DFT results

pyrochlore Y2Ge2O7 (Fd-3m) by r2SCAN, of the electrons alone, at long wavelengths -> Δn 0.000, real part of the refractive index 2.022 [measured: Y2Ge2O7 (P41212): refractive index 1.84]
thortveitite-type Ca2As2O7 (C2/m) by PBE0, of the electrons alone, at long wavelengths -> Δn 0.034, real part of the refractive index 1.657
Li4FeSi2O7 (Cc) by HSE06, on the structure from r2SCAN+U, of the electrons alone, at long wavelengths -> Δn 0.035, real part of the refractive index 1.655
Tl2HgSnS4 (I-42m) by r2SCAN, of the electrons alone, at long wavelengths -> Δn 0.241, real part of the refractive index 2.758
La2Bi4O9 (C2) by r2SCANh, of the electrons alone, at long wavelengths -> Δn 0.080, real part of the refractive index 2.277
Ba3SeO6 (R-3) by HSEsol, of the electrons alone, at long wavelengths -> Δn 0.010, real part of the refractive index 1.950
Cu2InGaS4 (I-4) by r2SCANh, of the electrons alone, at long wavelengths -> Δn 0.007, real part of the refractive index 2.612
Ba3Sc4O9 (R-3m) by PBE0, of the electrons alone, at long wavelengths -> Δn 0.048, real part of the refractive index 2.001
Sr3CrO6 (Cmc21) by r2SCAN, of the electrons alone, at long wavelengths -> Δn 0.248, real part of the refractive index 2.174
Ca2Sn3O8 (C2/m) by r2SCANh, of the electrons alone, at long wavelengths -> Δn 0.122, real part of the refractive index 1.819
pyrochlore Lu2V2O7 by HSE06, on the structure from r2SCAN+U, of the electrons alone, at long wavelengths -> Δn 0.000, real part of the refractive index 2.355
Na2Ti6O13 (C2/m) by r2SCANh, of the electrons alone, at long wavelengths -> Δn 0.241, real part of the refractive index 2.119